Computed values

surface reaction HCOOH_ads → CHOH_ads + O_ads on Mo(110) with 2.9 × 10¹⁴ cm⁻² of preadsorbed (CH$_3$)$_3$CN, cell cross-section 1.75 nm^2 by optB88-vdW//rev-vdW-DF2 (remark: the same calculation in rev-vdW-DF2 missed its lab check on clean surfaces' barriers; the clean surface's cell may differ in width) -> E$_{TS}$(covered) − E$_{TS}$(clean), both relative to the gas phase 0.40 eV
reaction Ni(EtCp)2* → Ni(EtCp)* + (EtCp)* on Ni/Si-terminated NiSi(111) precovered with 2.6 H per nm², cell cross-section 1.54 nm^2 by rev-vdW-DF2 (remark: this method missed its lab check on clean surfaces' barriers; DFT didn't follow the whole path; the clean surface's value is doubtful) -> E$_{TS}$(covered) − E$_{TS}$(clean), both relative to the gas phase 1.00 eV
the reaction CH3OH* → CH3* + OH* on Ir(111) precovered with 1.9 acac per nm², 1.61 nm² cell, acac: acetylacetonate by RPBE//rev-vdW-DF2 (remark: the barrier may be too high, as the path starts above the reactants' lowest state; only an estimate, as no saddle converged; the clean surface's cell may differ in width) -> E$_{TS}$(covered) − E$_{TS}$(clean), both relative to the gas phase 0.02 eV
reaction Rh(acac)(cod)* + O* → Rh(CH3C(O)CHC(CH2)O)(cod)* + OH* on Rh(111) precovered with 5.1 O per nm², 1.57 nm² cell, acac: acetylacetonate, cod: 1,5-cyclooctadiene by rev-vdW-DF2 (remark: this method missed its lab check on clean surfaces' barriers; the clean surface's cell may differ in width) -> E$_{TS}$(covered) − E$_{TS}$(clean), both relative to the gas phase 1.05 eV
HCOOH* decomposition to CHOH* + O* over Ru(10-15) in the presence of coadsorbed ethylcyclopentadienyl (EtCp) at 1.8 nm⁻², cell cross-section 1.69 nm^2 by rev-vdW-DF2 (remark: this method missed its lab check on clean surfaces' barriers; the clean surface was searched harder than the layer; the clean surface's cell may differ in width) -> E$_{TS}$(covered) − E$_{TS}$(clean), both relative to the gas phase 0.08 eV